Within r2SCAN-D4//PBE0-D3(BJ), the gas-phase reaction Si(CH3)3(OCH(CH2N(CH3)2)(CH3)) → Si(CH3)3(OCH(CH2NCH3)(CH3)) + CH3 (remark: not checked against measurements) is found to have a ΔH_rxn at 298 K of 284.2 kJ/mol.
the homogeneous gas reaction in which WF6 and BCl3 swap ligands to yield WClF5 and BCl2F was studied in PW6B95-D3(BJ)//ωB97X-D3(BJ) (remark: not checked against measurements), where its heat of reaction ΔH at 298 K equals -26.7 kJ/mol.